DFT results

With r²SCAN+rVV10, we obtain for the etch step *PdBr + *Br → PdBr2(g) (the Pd is an adatom, and takes Br from the terrace) on Pd(111) with a terrace Br density of 1.0 per nm² (1.05 nm² cell) (remark: r2SCAN+rVV10's magnetism here may be an artefact; the saddle may be that of another motion) a Bader charge on the reacting Br atom in the transition state of -0.29 e.